First-principles data

calcite-type aluminium orthoborate, temperature: 300, grain: 20, mass of: Al, mass: 58.9 by Boltzmann equation in r2SCAN, with Al's mass set to 58.9 => average lattice thermal conductivity at 300 K for a grain size of 20 nm (BTE, r2SCAN, atomic mass of one element modified) 9.46 W/m-K
half-Heusler NbIrGe, temperature: 300, grain: 20, mass of: Nb, mass: 50.9 by Boltzmann equation in r2SCAN+rVV10, with Nb's mass set to 50.9 => average lattice thermal conductivity at 300 K for a grain size of 20 nm (BTE, r2SCAN, atomic mass of one element modified) 6.86 W/m-K
Be₂Si₂C₃ (space group I4̄m2), temperature: 300, grain: 20, mass of: Be, mass: 14.0 by Boltzmann equation in r2SCAN+rVV10, with Be's mass set to 14 => average lattice thermal conductivity at 300 K for a grain size of 20 nm (BTE, r2SCAN, atomic mass of one element modified) 15.26 W/m-K
GeSi₃C₄ (space group I4̄2m), temperature: 300, grain: 20, mass of: Ge, mass: 28.1 by Boltzmann equation in r2SCAN, with Ge's mass set to 28.1 => average lattice thermal conductivity at 300 K for a grain size of 20 nm (BTE, r2SCAN, atomic mass of one element modified) 29.90 W/m-K
Al₂SeO₆ (space group P4₂/mnm), temperature: 300, grain: 20, mass of: Se, mass: 27.0 by Boltzmann equation in r2SCAN, with Se's mass set to 27 => average lattice thermal conductivity at 300 K for a grain size of 20 nm (BTE, r2SCAN, atomic mass of one element modified) 14.89 W/m-K
ZnGa₂SiN₄ (space group I4̄2m), temperature: 300, grain: 20, mass of: Si, mass: 72.6 by Boltzmann equation in r2SCAN, with Si's mass set to 72.6 => average lattice thermal conductivity at 300 K for a grain size of 20 nm (BTE, r2SCAN, atomic mass of one element modified) 10.15 W/m-K
CaO (space group P63/mmc), temperature: 300, grain: 20, mass of: O, mass: 24.0 by Boltzmann equation in r2SCAN, with O's mass set to 24 => average lattice thermal conductivity at 300 K for a grain size of 20 nm (BTE, r2SCAN, atomic mass of one element modified) 12.75 W/m-K
MgBeSe₂ (space group I4̄2d), temperature: 300, grain: 20, mass of: Be, mass: 24.3 by Boltzmann equation in r2SCAN, with Be's mass set to 24.3 => average lattice thermal conductivity at 300 K for a grain size of 20 nm (BTE, r2SCAN, atomic mass of one element modified) 4.22 W/m-K
ZnBe₂Se₃ (space group Cc), temperature: 300, grain: 20, mass of: Zn, mass: 9.0 by Boltzmann equation in r2SCAN+rVV10, with Zn's mass set to 9 => average lattice thermal conductivity at 300 K for a grain size of 20 nm (BTE, r2SCAN, atomic mass of one element modified) 7.26 W/m-K
2H-aluminium nitride, temperature: 300, grain: 20, mass of: N, mass: 86.6 by Boltzmann equation in r2SCAN+rVV10, with N's mass set to 86.6 => average lattice thermal conductivity at 300 K for a grain size of 20 nm (BTE, r2SCAN, atomic mass of one element modified) 21.29 W/m-K
wurtzite-derived zinc silicon nitride, temperature: 300, grain: 20, mass of: Zn, mass: 28.0 by Boltzmann equation in r2SCAN, with Zn's mass set to 28 => average lattice thermal conductivity at 300 K for a grain size of 20 nm (BTE, r2SCAN, atomic mass of one element modified) 8.75 W/m-K
delafossite CuAlO2 (space group R-3m), temperature: 300, grain: 20, mass of: Cu, mass: 23.0 by Boltzmann equation in r2SCAN, with Cu's mass set to 23 => average lattice thermal conductivity at 300 K for a grain size of 20 nm (BTE, r2SCAN, atomic mass of one element modified) 19.11 W/m-K
GaAl(BO₃)₂ (space group R3̄), temperature: 300, grain: 20, mass of: Ga, mass: 45.0 by Boltzmann equation in r2SCAN, with Ga's mass set to 45 => average lattice thermal conductivity at 300 K for a grain size of 20 nm (BTE, r2SCAN, atomic mass of one element modified) 9.93 W/m-K